When Sc8AsPS4 [#38] is calculated with PBEsol, the density of states within about 0.4 eV of the Fermi level is 0.586 states/eV per atom.

We ran PBEsol on ζ-Fe2N-type CV2 ([100] axis strained uniaxially by -2%) and found that its density of states within about 0.4 eV of the Fermi level is 0.666 states/eV per atom, its energy relative to the unstrained cell is 4.961 meV/atom and its uniaxial stress, positive in tension is -6.985 GPa.

We ran PBEsol on MoMnAs [P-43m] (+0.75% uniaxial strain along [110]) and found that its density of states within about 0.4 eV of the Fermi level is 0.472 states/eV per atom, its energy relative to the unstrained cell is 0.508 meV/atom and its uniaxial stress, positive in tension is 1.436 GPa.

When PbNb6S16 [#38] (external pressure of 1 GPa) is calculated with HSE06, the density of states within about 0.4 eV of the Fermi level is 0.163 states/eV per atom.

When Nb2WReS8 [#25] (at the lattice parameters of Nb2WReSe8) is calculated with rVV10, the density of states within about 0.4 eV of the Fermi level is 0.497 states/eV per atom, the spin polarisation near the Fermi level is -5.81 %, the shear modulus (Hill average) is 18.16 GPa, the Young's modulus (Hill average) is 43.11 GPa and the Poisson's ratio (Hill average) is 0.187.

When IrRuNiSi3 [#6] is calculated with HISS, the density of states within about 0.4 eV of the Fermi level is 0.227 states/eV per atom.

We ran r2SCAN+SOC on LuPdAl [#62] ([001] axis strained uniaxially by +3%) and found that its density of states within about 0.4 eV of the Fermi level is 0.434 states/eV per atom.

We ran LDA on U4ReOsAl6 [P-3m1] (+3% uniaxial strain along [0001]) and found that its density of states within about 0.4 eV of the Fermi level is 1.685 states/eV per atom, its spin polarisation near the Fermi level is 27.25 %, its largest spin moment on one atom is 1.489 μB, its energy relative to the unstrained cell is 8.568 meV/atom and its uniaxial stress, positive in tension is 5.508 GPa.